DFT results

In$_3$Cd$_3$Y$_2$ (space group No. 47); DFT (PBEsol); V/N: 23 A^3/atom